Crystal & Space group & System & Functional & Cleavage energy Ecl [J/m2] \\
\hline
niobium(IV) sulfide & P63/mmc & nanosheet, 3 layers thick & PBE+D3(BJ) & 0.63 \\
PtS2Se2Sn & P2/m & nanosheet, 1L & PET-OMAD-S+D3(BJ) (machine-learned potential) & 0.68 \\
AsCd2PSe6 & R3 & nanosheet, 4 layers thick & MACE-MPA-0+D3(BJ) (machine-learned potential) & 0.35 \\
MoSeTe & Pmma & nanosheet, 2 layers thick & PBE+D3(BJ) & 0.58 \\
Bi4Sb2Te9 & C2/m & nanosheet, 2 layers thick & PET-OMAD-S+D3(BJ) (machine-learned potential) & 0.75 \\
CaH2O2 & P-3m1 & sheet, 1 layer & PBE+D3(BJ) & 0.49 \\
Ga4SSeTe2 & Cm & nanosheet, 1L & PET-OMat-S+D3(BJ) (machine-learned potential) & 0.30 \\
ZrSnN2Cl2 & C2/m & sheet, 2 layers & PBE+D3(BJ) & 0.26 \\